DFT results

Compound	Symmetry	Functional	Result
CaCoRhB2	I-4m2	DFT-r2SCAN	ε_2^inter(3 eV) 7.5; ε_2^inter(5 eV) 6.7
IrSnTe4	C2/m	r²SCAN+rVV10	DOS at the Fermi level 0.42 per eV per atom